DFT results

formula, system, theory, remark, ¹⁷O NMR quadrupolar coupling parameter C_Q [MHz]
low-density a-InGaZnO4 (ρ = 5.53 g/cm³), "O atom (bonded to 2 In and 2 Zn at 1.91 to 2.29 Å), pristine, quenched model 1", HSE06 on r²SCAN geometries, such values missed their lab check; a learned potential made the glass, -1.94